Calculated properties

According to r²SCAN, Sn on Si's site at the C core of the basal 90° Shockley partial in SiC (P63mc) (4H polytype, Burgers vector 1/3⟨1-100⟩, line along ⟨11-20⟩, glide plane (0001), core structure: glide set, with the single-period reconstruction, one defect per 12.3 Å of line) has a distance from Sn to its nearest atom (at the core, charge 0) of 2.10 Å, a Löwdin charge of Sn (at the core, charge 0) of 1.09 e, a distance of its best site from the core's centre (charge 0) of 3.1 Å and an excess Voronoi volume of its best site in the clean core (charge 0) of 6.3 %.